Computed values

When Sc₂MgAg₂Au₂In (P-4m2, #115) is calculated with r²SCAN, the real part of the dielectric function at 633 nm is -5.8 and the imaginary part of the dielectric function at 633 nm is 10.
When Nb₂Ni₂Ir (P4/mbm, #127) is calculated with r²SCAN, the real part of the dielectric function at 633 nm is 16 and the imaginary part of the dielectric function at 633 nm is 27.
When Au8Sn2Si (C2/m) is calculated with r²SCAN, the real part of the dielectric function at 633 nm is -19 and the imaginary part of the dielectric function at 633 nm is 18.
When NbPdCu (P-6m2, #187) is calculated with r²SCAN, the real part of the dielectric function at 633 nm is 1.1 and the imaginary part of the dielectric function at 633 nm is 21.
We ran r²SCAN on La2Rh4ZnGa3 (P-4m2) and found that its real part of the dielectric function at 633 nm is 1.1 and its imaginary part of the dielectric function at 633 nm is 21.
We ran r²SCAN on ScAuGe (P-6m2) and found that its real part of the dielectric function at 633 nm is 4.3 and its imaginary part of the dielectric function at 633 nm is 19.
When ordered PdIn₀.₅Al₀.₅ (P2₁, #4) is calculated with r²SCAN, the real part of the dielectric function at 633 nm is -1.9 and the imaginary part of the dielectric function at 633 nm is 18.
We ran r2SCAN+rVV10 on La₆Ge₂PSe₃ (C2/m, #12) and found that its real part of the dielectric function at 633 nm is 5.2 and its imaginary part of the dielectric function at 633 nm is 6.3.